Computed values

[TASK] orthorhombic Cs1 Li1 O6 Ta2 in Pmm2: m_e* = 0.52 m0